crystal & symmetry & case & functional & remark & result \\
\hline
wurtzite GaN & P63mc & N on Ga's site, charge +3, spin 1/2, about Cs symmetry, nucleus: N with 3 Ga at 1.92 to 1.95 Å, with the most spin & r²SCAN on HSE06 geometries & in a test radical the isotropic part was over 25% off the all-electron value & a_iso(¹⁴N) 57.5 MHz; axial part b of the ¹⁴N hyperfine interaction (A∥ = a_iso + 2b) 38.2 MHz \\
Si2N2O & Cmc2_1, #36 & V(O)-N(O), charge 0, spin 1/2, about Cs symmetry, nucleus: N with 3 Si at 1.72 to 1.73 Å, 2.74 Å from the atom with the most spin, mean of 2 alike & PBEsol on HSE06 geometries & - & a_iso(¹⁴N) 0.82 MHz; axial part b of the ¹⁴N hyperfine interaction (A∥ = a_iso + 2b) 2.82 MHz; C_Q(¹⁴N) -1.73 MHz; Voronoi spin population of the atom 0.051 electrons \\
2H-AlN & - & Si(N), charge 0, spin 1/2, about C1 symmetry, nucleus: N with 4 Al at 1.87 to 1.89 Å, 3.13 Å from the atom with the most spin & DD-PBE0 on HSE06 geometries & - & a_iso(¹⁴N) 4.04 MHz; axial part b of the ¹⁴N hyperfine interaction (A∥ = a_iso + 2b) 1.31 MHz; C_Q(¹⁴N) -0.57 MHz; Voronoi spin population of the atom 0.025 electrons \\
β-Si3N4 & P6_3/m, #176 & Y(Si), charge +1, spin 1, about Cs symmetry, nucleus: N with 3 Si at 1.74 to 1.78 Å, 2.78 Å from the atom with the most spin, mean of 2 alike & HSE06 & - & a_iso(¹⁴N) 4.00 MHz; axial part b of the ¹⁴N hyperfine interaction (A∥ = a_iso + 2b) 3.11 MHz; C_Q(¹⁴N) -1.36 MHz; nuclear quadrupole coupling asymmetry η 0.10; Voronoi spin population of the atom 0.105 electrons; s-projected spin magnetization within the atom's PAW sphere 0.004 electrons \\